Computed values

* bare Co(0001) slab, surface Co atom (bonded to 9 Co, and to O of the adsorbate; 0.1 Å above the adsorbate-free surface's top heavy atom; one of 4 alike) beside reacted H2O2 (split into 2 × OH (on Co)), coverage 1.19 per nm²: RPBE ΔSCF on r²SCAN+rVV10 geometries (remark: other products may be lower; about the mean of a spin-split line) Co 2p3/2 CLS relative to the substrate component -0.15 eV